Calculated properties

Formula  Symmetry  Method  Bulk modulus [GPa]
CsBC  P-6m2  PBEsol  112